Simulation summary

According to MACE-MPA-0+D3(BJ) (machine-learned potential), VMgCaI6 (space group P312, trigonal) (+2% (0001) biaxial strain) has a volume of 37 Å^3/atom.
At the GGA-PBEsol level, ZnMoBa2N (space group P4/mmm, tetragonal) shows a volume of 25 Å^3/atom.
According to GGA-PBEsol, In4Sr2BaO9 (space group R32, rhombohedral) has a volume of 15 Å^3/atom.
At the PET-OMat-S (machine-learned potential) level, Sn2SrGe2 (space group P-3m1, trigonal) shows a volume of 29 Å^3/atom.
According to HSE, Al4AgCaGe2 (space group R-3m, rhombohedral) has a volume of 21 Å^3/atom.
At the PET-OMat-S (machine-learned potential) level, ordered Zr0.25Ti0.75S2 (space group R-3m, rhombohedral) shows a volume of 21 Å^3/atom.
At the AM05 level, LaIn (space group Imma) shows a volume of 29 Å^3/atom.
According to r²SCAN, YHOSe (space group P2_1/m, monoclinic) (-1.5% (001) biaxial strain) has a volume of 16 Å^3/atom.
According to r²SCAN, AlSc3N (space group Cmmm, orthorhombic) has a volume of 17 Å^3/atom.
At the SevenNet-l3i5 (machine-learned potential) level, Sc3S2 (space group R-3m, rhombohedral) (uniaxial [0001] strain of -1.2%) shows a volume of 19 Å^3/atom.
At the AM05 level, Ba2SrAs2 (space group P-3m1) (+1.5% biaxial strain in the (0001) plane) shows a volume of 36 Å^3/atom.
At the PET-MAD-S 1.6 (machine-learned potential) level, SnSiGe5C (space group Pm, monoclinic) shows a volume of 21 Å^3/atom.